hybrid DFT (HSE06) predicts that Al3NiPt (P3m1, #156) has a D(E) averaged from about 0.4 eV below to about 0.4 eV above EF of 0.188 states/eV per atom.
hybrid DFT (HSE06) gives Ge3Nb2Zr3 (P63/mcm, #193) a D(E) averaged from about 0.4 eV below to about 0.4 eV above EF of 0.449 states/eV per atom.
OFR2 predicts that carbon at the nitrogen position (CN) (3-fold site) in H8KN3 (C2221, #20) (1-in-18 replacement) has a total spin moment ms of the cell of 1 Bohr magnetons and a largest single-site spin moment (m_max) of 0.492 Bohr magnetons.
r2SCAN+SOC predicts that gallium at the tin position (GaSn) in Ag2MgSe4Sn (I-4, #82) (1-in-4 replacement) (remark: doubtful: it includes the strain energy of another functional's geometry) has an energy of substitution of 0.03 eV.
DFT (r2SCAN) gives phosphorus at the oxygen position (PO) (next to 3 Al and 1 Mg) in Al3GaMg2O8 (R3m, #160) (1-in-32 replacement) an energy of substitution of 9.33 eV.
optB88-vdW gives NbO4V (100) (Cmm2, #35) (slab thickness = 9.9 Å) a magnetic moment of 0.22 μB/atom.
hybrid DFT (HSE06) gives FeMn2Ni6Pd2Pt (P1, #1) (remark: doubtful: it includes the strain energy of another functional's geometry) a formation energy from the elements of -0.36 eV/atom.
SOGGA gives the (010) surface of AgTeI (C2/m) (8.4 Å film) a calculated band gap Eg of 0.00 eV.
r2SCAN+rVV10 gives FeMgSc2 (110) (P4/mmm, #123) (slab thickness = 4.4 Å) a WF of 3.53 eV.
DFT (PBEsol) gives Cr3GaMg2S8 (R-3m, #166) (remark: not the ground state) a largest single-site spin moment (m_max) of 2.766 Bohr magnetons.
SevenNet-l3i5 (machine-learned potential) gives Au4CaSc (P4/mmm, #123) (remark: without LO-TO splitting) a highest phonon wavenumber at q = 0 (without LO–TO splitting) of 215 cm^-1.
r2SCAN+D3(BJ) gives neutral tantalum on the hafnium site (TaHf) (next to 6 Te) in Hf2Se3TaTe3 (P3m1, #156) (36-atom simulation cell) a D(E) averaged from about 0.4 eV below to about 0.4 eV above EF of 0.363 states/eV per atom.
DFT-LDA gives AlAs2Ga5PSb3 (Cm, #8) (remark: doubtful: it includes the strain energy of another functional's geometry) a mixing energy relative to Ga6PAs2Sb3 and Al6PAs2Sb3 in the Cm structure of 10.25 meV per atom.
hybrid DFT (HSE06) gives Cl6SnSrTl2 (R3, #146) a calculated largest spacing between adjacent energy levels near the Fermi level of 4.321 eV and a calculated electronic gap between occupied and empty levels of 4.321 eV.
r2SCAN+rVV10+SOC predicts that copper at the gold position (CuAu) in Au12Ge (Im-3, #204) (1-in-24 replacement) has a D(E) averaged from about 0.4 eV below to about 0.4 eV above EF of 0.350 states/eV per atom.
HSE06+BSE gives O8Si2TiZr (I-4m2, #119) an Eb (lowest direct exciton) of 0.626 eV, a lowest dipole-allowed exciton energy of 3.844 eV, an optical reflectivity at a wavelength of 589 nm of 14.20 % and a refractive index at a wavelength of 589 nm of 2.209.
DFT-LDA gives the (110) surface of K2GeF6 (Fm-3m) (11.6 Å film) (remark: doubtful: it includes the strain energy of another functional's geometry) a specific surface energy of 0.19 J/m².
r2SCAN-L predicts that silver at the platinum position (AgPt) in Pt2Sn3 (P63/mmc, #194) (8.33% Ag substitution) has a D(E) averaged from about 0.4 eV below to about 0.4 eV above EF of 0.319 states/eV per atom.
MACE-MPA-0 (machine-learned potential) gives CoNiCuAl (F-43m) a formation energy from the elements of -0.26 eV/atom.
DFT (PBEsol) gives bismuth at the titanium position (BiTi) in dimagnesium titanate (Pbam, #55) (1-in-4 replacement) (remark: doubtful) a total spin moment ms of the cell of 0.500 Bohr magnetons and a largest single-site spin moment (m_max) of 0.077 Bohr magnetons.
rVV10 gives ruthenium at the platinum position (RuPt) in 1T-platinum disulphide (1-in-9 replacement) (remark: doubtful) a total spin moment ms of the cell of 0.347 Bohr magnetons and a largest single-site spin moment (m_max) of 0.177 Bohr magnetons.
r2SCAN+D3(BJ) predicts that a sheet of TaSnSSe3 (Pm) (4 layers) (remark: doubtful) has a WF of 5.28 eV.
DFT (PBEsol) predicts that AgIn4 (I4/mmm, #139) has a single-crystal elastic constant C44 of 3.80 GPa, a Poisson's ratio (Voigt–Reuss–Hill average) of 0.439, a polycrystalline longitudinal sound velocity of 2.728 km s⁻¹, a transverse sound velocity vt of the polycrystalline aggregate of 0.898 km s⁻¹ and a Debye temperature from elastic constants of 106.7 K.
DFT (r2SCAN) gives a neutral vacant selenium site (VSe) (site 2 of 4) in SSeZn2 (Cm, #8) (32-atom simulation cell) an average outward relaxation of the first-neighbor shell around the defect of -0.268 Å and a maximum host-atom displacement of 0.761 Å.
DFT (r2SCAN) predicts that iodine at the selenium position (ISe) (7-fold site) in Rb2Se4Sn2Sr (C2/m, #12) (1-in-12 replacement) has an energy of substitution of 0.64 eV.
SOGGA11 gives a neutral O interstitial in BaSrZn2 (P4/mmm) (32-atom cell) a D(E) averaged from about 0.4 eV below to about 0.4 eV above EF of 0.779 states/eV per atom.
DFT (r2SCAN) predicts that gold at the silicon position (AuSi) in K2NiF4-type calcium orthosilicate (1-in-5 replacement) has a total spin moment ms of the cell of 1 Bohr magnetons and a largest single-site spin moment (m_max) of 0.443 Bohr magnetons.
LDA (VWN) predicts that Ir2Si (Fm-3m, #225) has a D(E) averaged from about 0.4 eV below to about 0.4 eV above EF of 0.799 states/eV per atom.
r2SCAN+SOC predicts that P substituting for Se (next to 2 Cd, 1 Hg and 1 Zn) in Cd3Hg3Zn2Se8 (Cmm2) (1 in 16) (remark: doubtful: it includes the strain energy of another functional's geometry) has an energy of substitution of 1.86 eV.
DFT (r2SCAN) gives trinickel boride (100) (I-4, #82) (slab thickness = 8.3 Å) a D(E) averaged from about 0.2 eV below to about 0.2 eV above EF of 0.826 states/eV per atom.
rev-vdW-DF2 gives Bi2GaHf3Zr3 (P-62m, #189) (remark: doubtful: it includes the strain energy of another functional's geometry) a formation energy from the elements of -0.40 eV/atom.
hybrid DFT (HSE06) predicts that the (10-10) surface of Ga3N2P (P31m) (5.1 Å film) has a CBM depth below vacuum of 4.09 eV.